1. Cu5In2Al3O10 [C2/m]: r2SCAN volumetric mass density 5.78 g/cm^3, decomposition energy ΔE_d (compound minus competing phases) 61 meV atom⁻¹, cohesive energy per atom 5.02 eV per atom
2. orthorhombic barium metasilicate: r2SCAN volumetric mass density 4.41 g/cm^3, decomposition energy ΔE_d (compound minus competing phases) 15 meV atom⁻¹, cohesive energy per atom 6.27 eV per atom; vs measured: density = 4.4 g/cm³ (given as specific gravity)